InGaZnO$_4$ in a low-density amorphous state at 4.75 g/cm³, In atom (bonded to 5 O; 3.76 Å from the defect) at an O vacancy holding one H (charge -1; as H on metal; the missing O was bonded to 2 In and 1 Ga; nearest metals Ga at 1.9 Å, In at 2.0 Å, In at 3.1 Å, Zn at 3.1 Å and In at 3.8 Å) by r²SCAN (remark: such values missed their lab check, which had only other elements; a learned potential made the glass; it may ionize in a larger cell; metals trap two of the electrons, and in HSE06 such forms are almost never as stable as charge +1) => ¹¹⁵In NMR quadrupolar coupling parameter C_Q -129 MHz, quadrupolar asymmetry 0.60